## clean Si(001)-(2×1) surface, band of the symmetric Si-Cl stretch of Cl bonded to Si (one mode per cell) at the reacting site after the step SiH2Cl2(g) → SiHCl2* + H* (at the two atoms of one dimer (bare Si and bare Ge)), supercell cross-section 2.4 nm²
rev-vdW-DF2 results
remark: the product may have lower forms
mean length of the stretching bonds: 2.069 Å

## a-SiO2 (4.1 OH/nm²), band of the Si-O stretch of OH bonded to Si (mixed with the motion of the slab's own bonds; the lower in wavenumber of 2 such; one mode per cell) at the reacting site before the step O-SiHCl2* + H2O → O-SiHCl(OH)* + HCl (earlier: SiHCl3 binds at O-H and loses Cl as HCl), supercell cross-section 1.5 nm²
rev-vdW-DF2 results
remark: one small patch, and a learned potential made the glass
mean length of the stretching bonds: 1.639 Å